Computed values

alpha-quartz SiO$_{2}$, defect pair of a Si monovacancy and As substituting for Si (VSi–AsSi), spin-1/2 center with charge 0 and roughly C1 symmetry by PBEsol on HSE06 geometries → net spin on all the As atoms 0.00 electrons, net spin on all the O atoms 0.99 electrons, net spin on all the Si atoms 0.01 electrons
GaN, defect pair of a Ga monovacancy and As substituting for N (VGa–AsN), charge state -2, total spin 1/2, point group approx. Cs by HSE06 → net spin on all the As atoms 0.35 electrons, net spin on all the Ga atoms 0.16 electrons, net spin on all the N atoms 0.49 electrons
C (Fd$\bar{3}$m, #227), defect pair of a lattice vacancy and As at a substitutional site (VC–AsC), q = +1, S = 1, approximate D$_{3d}$ symmetry by r2SCAN on HSE06 geometries → net spin on all the As atoms -0.02 electrons, net spin on all the C atoms 2.02 electrons
GaAs, defect pair of an interstitial H atom and a Ga monovacancy (H$_{i}$–V$_{Ga}$), net charge 0, S = 1 spin state, roughly Cs-symmetric by r2SCAN on HSE06 geometries (remark: the ground state is unsure) → net spin on all the As atoms 1.70 electrons, net spin on all the Ga atoms 0.27 electrons, net spin on all the H atoms 0.03 electrons
Si, defect pair of Zn at a substitutional site and As at a substitutional site (ZnSi–AsSi), charge state 0, total spin 1/2, point group approx. Cs by PBEsol on HSE06 geometries → net spin on all the As atoms 0.01 electrons, net spin on all the Si atoms 0.91 electrons, net spin on all the Zn atoms 0.09 electrons
β-Si$_{3}$N$_{4}$ (P6$_{3}$/m, #176), As substituting for N (AsN), defect charge -3, S = 1/2, N position (3 × Si, d$_{avg}$ = 1.74 Å), ~C1 point symmetry by PBEsol on HSE06 geometries (remark: this charge is never the stable one) → net spin on all the As atoms 0.22 electrons, net spin on all the N atoms 0.28 electrons, net spin on all the Si atoms 0.50 electrons
4H-SiC, defect pair of O substituting for C and As substituting for Si (OC–AsSi), 4H host, C-sublattice h site and Si-sublattice k site, +2 charge state, spin-1/2, near-Cs symmetry by HSE06 → net spin on all the As atoms 0.47 electrons, net spin on all the C atoms 0.30 electrons, net spin on all the O atoms 0.11 electrons, net spin on all the Si atoms 0.12 electrons